{"compound": "CaK₂S₄Sn₂", "space_group": "C2/m, No. 12", "system": "(010) surface, slab thickness = 6.0 Å", "method": "vdW-DF", "CBM depth below vacuum [eV]": 2.1}